Computed values

Task: estimate the DFT (PBE) result for a Si substitutional on Ga (site 2 of 3) in trigonal Al₃Ga₃N₅P (P3m1, trigonal) (sublattice concentration 1/9).
Answer: lattice constant a 3.260 Å, lattice constant c 16.20 Å, mean distance from the doped site to its 4 nearest neighbours 1.799 Å and change in volume per atom -0.349 %

Task: estimate the DFT (PBEsol) result for a Sb substitutional on As in tetragonal tantalum monoarsenide (I4₁md, tetragonal) (sublattice concentration 1/18).
Answer: lattice constant a 3.446 Å, lattice constant c 11.65 Å, mean distance from the doped site to its 6 nearest neighbours 2.702 Å and change in volume per atom 1.108 %

Q: What does DFT (PBE) give for rutile tin(IV) oxide (P4₂/mnm, tetragonal)?
A: The lattice constant a is 4.827 Å, the lattice constant c is 3.238 Å, the density is 6.633 g/cm³, the mean distance to the nearest neighbour is 2.089 Å and the shortest distance between two atoms is 2.089 Å.
Experiment gives it a = 4.72, c = 3.16 Å (rutile type) and a density of 6.95 g/cm³ (298 K).

Q: What does DFT (PBE) give for a P substitutional on N in hexagonal zirconium(III) nitride (P6₃/mmc, hexagonal) (x_P = 5.56%)?
A: The lattice constant a is 3.229 Å, the lattice constant c is 5.749 Å, the mean distance from the doped site to its 6 nearest neighbours is 2.488 Å and the change in volume per atom is 2.847 %.

Q: What does DFT (PBE) give for trigonal ZnMgO₂ (P3m1, trigonal)?
A: The lattice constant a is 3.296 Å and the lattice constant c is 10.43 Å.

Task: estimate the PBE+D3(BJ) result for trigonal TiAsCl (P3m1, trigonal) ((0001) biaxial strain, ε∥ = -1%).
Answer: lattice constant a 3.422 Å and lattice constant c 5.921 Å

Task: estimate the DFT (PBEsol) result for cubic elemental iron (Fm3̄m, cubic) (remark: doubtful).
Answer: lattice constant a 3.421 Å, density 9.261 g/cm³, mean distance to the nearest neighbour 2.419 Å and shortest distance between two atoms 2.419 Å
As measured, it has a = 3.591 Å (γ, fcc, 295 K). As measured, Fe (bc cubic, Im-3m) has a density of 7.86 g/cm³ (293 K).

Q: What does r2SCAN+D3(BJ) give for a Bi substitutional on S (site 1 of 3) in trigonal MoTaS₃Se (P3m1, trigonal) (sublattice concentration 1/12)?
A: The lattice constant a is 3.252 Å, the lattice constant c is 12.91 Å, the mean distance from the doped site to its 3 nearest neighbours is 3.022 Å and the change in volume per atom is 2.266 %.